Compound & Space group & Case & Method & Calculated bandgap energy [eV] \\
\hline
SrCdO2 & P3121 & - & optB86b-vdW & 1.51 \\
InN$_{3}$Sc$_{2}$ & I4/mmm & under an applied pressure of 10 GPa & r²SCAN & 0.87 \\